First-principles data

| crystal | symmetry | theory | remark | highest Γ-point phonon frequency [cm-1] |
|---|---|---|---|---|
| F6 Hg1 In1 Mo1 | P312 | PET-OMat-S (machine-learned potential) | without LO-TO splitting | 580 |
| NbCd2Ag | P4/mmm | HSE06 | without LO-TO splitting | 180 |
| Hf1 La2 Mg1 O6 | C2/m | MACE-MPA-0 (machine-learned potential) | without LO-TO splitting | 679 |
| Bi2SSe2 | R-3m | rVV10 | without LO-TO splitting | 204 |
| Sn1 Te4 Zn2 | I-4 | PBEsol | without LO-TO splitting | 195 |
| Al2 Sc1 Sn1 | P4/mmm | SOGGA | without LO-TO splitting | 297 |
| potassium hydride | P6_3/mmc | r²SCAN | without LO-TO splitting | 834 |
| Cu3 In1 | I4/mmm | r²SCAN | without LO-TO splitting | 212 |